Simulation summary

According to r2SCAN meta-GGA, Rb2NaInCl4 (P2/m) has an average distance from the Cl site to its 6 nearest neighbors of 3.172 Å. At the r2SCAN meta-GGA level, Rb2KTlCl4 (P2/m) shows an average distance from the Cl site to its 6 nearest neighbors of 3.246 Å.